Calculated properties

free-standing (100) slab of monoclinic (P21/c) HfO$_2$ with 6 cation layers, after adsorption of 1 HF per 27 Å² on each of the two surfaces / HSE06 on r2SCAN+rVV10 geometries (remark: not checked against measurements; sensitive to the arrangement of H) / unsigned vacuum potential jump ΔV$_{vac}$ between opposite faces: 0.00 eV / ΔIP vs. bare film (bulk VBM reference, mean of both surfaces): 0.42 eV
a free-standing (010) film of 6 cation layers cut from monoclinic (P21/c) ZrO2, with 1 HCl taken up on each face per 27 Å² cell / r2SCAN on r2SCAN+rVV10 geometries (remark: not checked against measurements; sensitive to the arrangement of H) / unsigned vacuum potential jump ΔV$_{vac}$ between opposite faces: 0.00 eV